crystal  symmetry  method  conduction-band effective mass [m_0]
silver bismuth tungstate  #82  PBEsol  1.26